compound; case; functional; remark; result
amorphous Al2O3 with 7.2 OH per nm²; "reaction O-H* + WCl5 → O-WCl4* + HCl at a full inhibitor layer of bis(dimethylamino)dimethylsilane (bound by SiMe2(NMe2)2 + H* → SiC4H12N* + C2H7N; 1.8 per nm²), less one molecule per cell,, 1.11 nm² cell, gas at 10 Pa"; transition-state theory on rev-vdW-DF2//r²SCAN+rVV10; "not checked against measurements; one patch of a glass that a learned potential made; the slab has a lower form; with estimated vibrations"; "log10 of the site-normalised net rate (s⁻¹) at 250 °C, parallel reactions not considered 4.1; log10 of the site-normalised net rate (s⁻¹) at 400 °C, parallel reactions not considered 4.0; log10 of the site-normalised net rate (s⁻¹) at 550 °C, parallel reactions not considered 4.0"
amorphous HfO2 with 6.7 OH per nm²; "reaction Ru(tmm)(CO)3 → Ru(tmm)(CO)2* + CO (Ru(tmm)(CO)3 = tricarbonyl(trimethylenemethane)ruthenium) at a full inhibitor layer of acetic acid (bound by AcOH + OH* → C2H3O2* + H2O; 6.7 per nm²), less one molecule per cell,, 1.19 nm² cell, gas at 10 Pa"; transition-state theory on r²SCAN+rVV10; "not checked against measurements; a surface atom is drawn up, over an unknown barrier; from a constrained structure, not a true saddle; one patch of a glass that a learned potential made; the final products' energy is unknown; with estimated vibrations"; "log10 of the site-normalised net rate (s⁻¹) at 150 °C, parallel reactions not considered -52.3; log10 of the site-normalised net rate (s⁻¹) at 250 °C, parallel reactions not considered -42.4; log10 of the site-normalised net rate (s⁻¹) at 350 °C, parallel reactions not considered -35.6"
β-Si₃N₄(0001) with 6.0 OH/nm² and 6.0 NH/nm²; "reaction N-H* + Hf(NMe2)4 → N-Hf(NMe2)3* + HNMe2 (Hf(NMe2)4 = tetrakis(dimethylamido)hafnium) at a full inhibitor layer of (dimethylamino)trimethylsilane (bound by SiMe3(NMe2) + H* → SiC3H9* + C2H7N; 2.0 per nm²), 1.50 nm² periodic slab, gas held at 10 Pa"; transition-state theory on rev-vdW-DF2//r²SCAN+rVV10; "not checked against measurements; from a constrained structure, not a true saddle; the final products' energy is unknown; the slab has a lower form; with estimated vibrations"; "log10 of the site-normalised net rate (s⁻¹) at 150 °C, parallel reactions not considered -70.5; log10 of the site-normalised net rate (s⁻¹) at 250 °C, parallel reactions not considered -57.6; log10 of the site-normalised net rate (s⁻¹) at 350 °C, parallel reactions not considered -48.8"
amorphous SiO₂ after drying, with exposed, strained Si and a free OH coverage of 1.4 per nm²; "reaction [C6H5N]H* + MoCl5 → [C6H5N]MoCl4* + HCl at a full inhibitor layer of aniline (bound by aniline → C6H6N* + H*; 1.4 per nm²), 1.45 nm² periodic slab, gas held at 10 Pa"; transition-state theory on rev-vdW-DF2//r²SCAN+rVV10; "not checked against measurements; one patch of a glass that a learned potential made; the slab has a lower form; with estimated vibrations"; "log10 of the site-normalised net rate (s⁻¹) at 250 °C, parallel reactions not considered -7.3; log10 of the site-normalised net rate (s⁻¹) at 400 °C, parallel reactions not considered -5.8; log10 of the site-normalised net rate (s⁻¹) at 550 °C, parallel reactions not considered -4.8"
pristine W(110); "reaction MoCl5 → MoCl4* + Cl* at a full inhibitor layer of dichlorodimethylsilane (bound by SiMe2Cl2 → SiC2H6* + 2 Cl*; 2.0 per nm²), less one molecule per cell,, 1.48 nm² periodic slab, gas held at 10 Pa"; transition-state theory on optB88-vdW//r²SCAN+rVV10; "not checked against measurements; from a constrained structure, not a true saddle; the inhibitors move aside, over an unknown barrier; the product can fall back, so it assumes a further step that takes 1 s; with estimated vibrations"; "log10 of the site-normalised net rate (s⁻¹) at 250 °C, parallel reactions not considered -3.1; log10 of the site-normalised net rate (s⁻¹) at 400 °C, parallel reactions not considered -2.2; log10 of the site-normalised net rate (s⁻¹) at 550 °C, parallel reactions not considered -1.6"
OH-terminated amorphous TiO₂ (4.1 OH nm⁻²); reaction O-H* + Ru(EtCp)(dmpd) → O-Ru(dmpd)* + EtCpH (Ru(EtCp)(dmpd) = (2,4-dimethylpentadienyl)(ethylcyclopentadienyl)ruthenium), 1.46 nm² periodic slab, gas held at 10 Pa; transition-state theory on rev-vdW-DF2//r²SCAN+rVV10; "this method missed its lab check on sticking probabilities; one patch of a glass that a learned potential made; the product can fall back, so it assumes a further step that takes 1 s; with estimated vibrations"; "log10 of the site-normalised net rate (s⁻¹) at 150 °C, parallel reactions not considered -10.4; log10 of the site-normalised net rate (s⁻¹) at 250 °C, parallel reactions not considered -10.1; log10 of the site-normalised net rate (s⁻¹) at 350 °C, parallel reactions not considered -8.5; log10 of the site-normalised net rate (s⁻¹) at 450 °C, parallel reactions not considered -7.3"
a-Si₂N₂O (NH₂: 1.7 nm⁻², OH: 3.4 nm⁻², NH: 3.4 nm⁻²); reaction O-H* + Si2H6 → O-SiH2(SiH3)* + H2, 1.18 nm² periodic slab, gas held at 10 Pa; transition-state theory on r²SCAN+rVV10; "this method missed its lab check on sticking probabilities; its edge-sharing tetrahedra may be unusually reactive; one patch of a glass that a learned potential made; the slab has a lower form"; "log10 of the site-normalised net rate (s⁻¹) at 150 °C, parallel reactions not considered -10.5; log10 of the site-normalised net rate (s⁻¹) at 250 °C, parallel reactions not considered -8.4; log10 of the site-normalised net rate (s⁻¹) at 350 °C, parallel reactions not considered -6.9; log10 of the site-normalised net rate (s⁻¹) at 450 °C, parallel reactions not considered -5.9"
bare Ru(0001); "reaction Hf(MeCp)2Me(OMe) → C14H19HfO* + H* (by C-H scission; Hf(MeCp)2Me(OMe) = methoxo(methyl)bis(methylcyclopentadienyl)hafnium) at a full inhibitor layer of butanethiol (bound by BuSH → C4H9S* + ½ H2; 5.7 per nm²), 1.57 nm² cell, gas at 10 Pa"; transition-state theory on r²SCAN+rVV10; "not checked against measurements; a surface atom is drawn up, over an unknown barrier; from a constrained structure, not a true saddle; the final products' energy is unknown; the inhibitors move aside, over an unknown barrier; with estimated vibrations"; "log10 of the site-normalised net rate (s⁻¹) at 150 °C, parallel reactions not considered -75.1; log10 of the site-normalised net rate (s⁻¹) at 250 °C, parallel reactions not considered -61.6; log10 of the site-normalised net rate (s⁻¹) at 350 °C, parallel reactions not considered -52.4"